* Bi₂Te₃/GaSe vdW heterojunction: HSE06 with r2SCAN's spin-orbit shift calculated band gap of GaSe 2.98 eV
* LaOBr on GeI2: HSE06 with r2SCAN's spin-orbit shift calculated band gap of GeI₂ 2.66 eV, calculated band gap of LaOBr 5.54 eV
* ZrS₂/PtSe₂ vdW heterojunction: HSE06 with r2SCAN's spin-orbit shift calculated band gap of PtSe₂ 1.74 eV, calculated band gap of ZrS₂ 1.98 eV
* ZrSeS/MgAl₂Se₄ vdW heterojunction: HSE06 with r2SCAN's spin-orbit shift (remark: unreliable, as it has next to no gap) calculated band gap of MgAl₂Se₄ 2.10 eV, calculated band gap of ZrSeS 1.38 eV
* LaOBr/PtO₂ vdW heterojunction: HSE06 with r2SCAN's spin-orbit shift calculated band gap of PtO₂ 3.43 eV, calculated band gap of LaOBr 5.54 eV
* Mo₀.₇₅W₀.₂₅Te₂/PbI₂ vdW heterojunction: HSE06 with r2SCAN's spin-orbit shift calculated band gap of PbI₂ 2.54 eV, calculated band gap of Mo₀.₇₅W₀.₂₅Te₂ 1.33 eV
* ZrSeS/antimonene vdW heterojunction: HSE06 with r2SCAN's spin-orbit shift (remark: unreliable, as it has next to no gap) calculated band gap of antimonene 1.47 eV, calculated band gap of ZrSeS 1.38 eV
* YOBr/HfSeS vdW heterojunction: HSE06 with r2SCAN's spin-orbit shift calculated band gap of HfSeS 1.41 eV, calculated band gap of YOBr 5.89 eV
* MoSe2 on PbI2: HSE06 with r2SCAN's spin-orbit shift calculated band gap of PbI₂ 2.54 eV, calculated band gap of MoSe₂ 1.79 eV
* GaS/GeSe vdW heterojunction: HSE06 with r2SCAN's spin-orbit shift calculated band gap of GeSe 1.82 eV, calculated band gap of GaS 3.30 eV
* MoO₃/BiOI vdW heterojunction: HSE06 with r2SCAN's spin-orbit shift (remark: unreliable, as it has next to no gap) calculated band gap of BiOI 2.01 eV, calculated band gap of MoO₃ 3.04 eV
* CdI₂/PtSeS vdW heterojunction: HSE06 with r2SCAN's spin-orbit shift calculated band gap of PtSeS 2.11 eV, calculated band gap of CdI₂ 3.12 eV